First-principles data

| Formula | Space group | Case | measured | Theory | Remark | Result |
|---|---|---|---|---|---|---|
| tetragonal intermetallic HfNb₂Mo | P4/mmm, tetragonal | Cr(Nb), 1 in 16 | - | r2SCAN+rVV10 | - | density of states within about 0.4 eV of the Fermi level 1.104 states/eV per atom |
| rhombohedral Cs₄HgP₂ (cesium mercury phosphide) | R3̄m, rhombohedral | - | - | DFT-LDA | - | hole mass (harmonic mean over directions) 1.143 m_e |
| Si2CGe | Fmm2 | (110) surface, 9.7 Å film | - | PET-OMat-S (machine-learned potential) | - | surface energy 1.0 J/m² |
| tetragonal intermetallic Fe₂PtNi(100) slab | I4/mmm, tetragonal | 5.5 Å film | - | HSE06 hybrid DFT | - | net moment 2.0 μB per atom |
| monoclinic AuSn₄Sb₂ (gold tin antimonide) | C2/m, monoclinic | (110) surface, 7.9 Å film | - | PET-OMAD-S (machine-learned potential) | - | surface energy 0.3 J/m² |
| monoclinic Rb₂CaZn₂Se₄ (rubidium calcium zinc selenide) | C2/m, monoclinic | - | - | r2SCAN+D4 | - | mean electron mass 0.24 electron masses |
| orthorhombic intermetallic Sc₆Au₅Ag(010) slab | Cmmm, orthorhombic | 7.2 Å film | - | r2SCAN meta-GGA | - | mean distance to the nearest neighbour 2.846 Å; distance between the film's outermost nuclei 4.841 Å; shortest distance between two atoms 2.751 Å |
| rhombohedral Zr₃Ti₃NbN₇ (zirconium titanium niobium nitride) | R3m, rhombohedral | Hf(Zr) (site 2 of 3), 11.1% Hf | - | r2SCAN meta-GGA | - | lattice constant a 3.118 Å; lattice constant c 53.58 Å; mean distance from the doped site to its 6 nearest neighbours 2.228 Å; change in volume per atom -0.229 % |
| double perovskite La₂ZnTiO₆(010) slab | - | 8.4 Å film | - | DFT (PBEsol) | - | ionization potential 5.9 eV |
| orthorhombic SrPtH₄ (strontium platinum hydride) | Immm, orthorhombic | - | - | PET-OMat-S+D3(BJ) (machine-learned potential) | - | shear modulus (Hill average) 22.79 GPa; Young's modulus (Hill average) 59.08 GPa; Poisson's ratio (Hill average) 0.296; longitudinal speed of sound in a polycrystal 3.424 km/s; transverse speed of sound in a polycrystal 1.843 km/s; elastic Debye temperature 268.9 K |
| tetragonal intermetallic PtAg(110) slab | P4/nmm, tetragonal | 5.9 Å film | - | r2SCAN meta-GGA | - | mean distance to the nearest neighbour 2.746 Å; distance between the film's outermost nuclei 4.188 Å; shortest distance between two atoms 2.672 Å |
| orthorhombic CuAsSe | Pnma, orthorhombic | - | - | DFT-LDA | - | density of states within about 0.4 eV of the Fermi level 0.158 states/eV per atom |
| tetragonal CaAu₆Ge₂ (calcium gold germanide) | P4/mmm, tetragonal | Vac(Au) (q = 0) (12-fold site), 36-atom cell | - | DFT-LDA | - | density of states within about 0.4 eV of the Fermi level 0.304 states/eV per atom |
| Mg5Bi | P-62m | (10-10) surface, 14.4 Å film | - | HSE06 hybrid DFT | - | calculated band gap 0.0 eV |
| orthorhombic intermetallic Ta₄Pd | Fmmm, orthorhombic | - | - | EAM (force field) | doubtful: it relaxed to a cell whose proportions differ from the given one's by over 8% | bulk modulus 179 GPa |
| trigonal intermetallic ThPtAl | P31m, trigonal | Vac(Th) (q = 0), 54-atom cell, from the pure elements | - | MS-PBEl | doubtful: it includes the strain energy of another functional's geometry | defect formation energy 3.6 eV |
| monoclinic intermetallic CaMg₅La₂ | C2/m, monoclinic | Vac(La) (q = 0), 32-atom cell | - | HSE06 hybrid DFT | - | density of states within about 0.4 eV of the Fermi level 0.668 states/eV per atom |
| tetragonal CsCuBr₃ (cesium copper bromide) | I4/mmm, tetragonal | - | - | PET-OMat-S (machine-learned potential) | - | shear modulus (Hill average) 4.64 GPa; Young's modulus (Hill average) 12.14 GPa; elastic constant C11 22.06 GPa; elastic constant C12 7.39 GPa; elastic constant C13 4.62 GPa; elastic constant C33 18.22 GPa |
| K4AgAu3C8 | Fmmm | - | - | DFT (PBEsol) | doubtful | hole mass (harmonic mean over directions) 0.645 m_e |
| Rh8Al7Sb | I4/mmm | close pair | - | r2SCAN meta-GGA | - | shortest distance between the two Sb atoms 3.332 Å |
| monoclinic Zr₅NbC₅ (zirconium niobium carbide) | C2/m, monoclinic | - | - | r2SCAN meta-GGA | - | lattice constant a 10.40 Å; lattice constant b 4.664 Å; lattice constant c 6.608 Å; density 6.649 g/cm³; mean distance to the nearest neighbour 2.275 Å; β of the conventional cell 108.4 ° |
| Hf3ZrS2Se6 | Pm | sheet, 2 layers | - | PET-MAD-S 1.6+D3(BJ) (machine-learned potential) | - | cleavage energy 0.3 J/m² |
| TiMo2Al | F-43m | - | - | PET-OMat-S (machine-learned potential) | - | volume 16 Å³ per atom |
| PdAu2Cu2Zn2 | C2/m | (001) surface, 6.3 Å film | - | HSE06 hybrid DFT | - | work function 4.6 eV |
| Sc2Hf2Zr | R-3m | (10-11) surface, 8.2 Å film | - | HISS | doubtful: it includes the strain energy of another functional's geometry | surface energy 1.7 J/m² |
| PdZrAs₂ (palladium zirconium arsenide) | - | film, in (100) orientation,, about 8 Å thick (on the ordered crystal's own axes), with Zn for the outermost Pd | - | HSE06 hybrid DFT | - | calculated band gap 0.0 eV |
| monoclinic Ba₂Ge₆Te₇Se | Cm, monoclinic | - | - | HSE06 hybrid DFT | doubtful: it includes the strain energy of another functional's geometry | energy of mixing from BaGe3Se4 and BaGe3Te4 in the Pm structure 14.15 meV/atom |
| rhombohedral Rh(0001) slab | R3̄m, rhombohedral | 4.4 Å film | - | MEAM (force field) | - | surface energy 2.6 J/m² |
| NbS2Br2 | - | I substituting for Br in a sheet, 1 in 12 | - | MACE-MPA-0 (machine-learned potential) | - | substitution energy 0.5 eV |
| cubic perovskite BaMoO₃ | Pm3̄m, cubic | - | a = 4.04 Å (perovskite type) | r2SCAN meta-GGA | - | lattice constant a 4.038 Å |
| rhombohedral Ag₄GeSb₃Te₈ | R3̄m, rhombohedral | - | - | r2SCAN meta-GGA | - | energy of formation -0.1 eV per atom |
| tetragonal intermetallic Lu₂Ni₂In(100) slab | P4/mbm, tetragonal | 3.6 Å film | - | DFT (PBEsol) | - | density of states within about 0.2 eV of the Fermi level 0.647 states/eV per atom |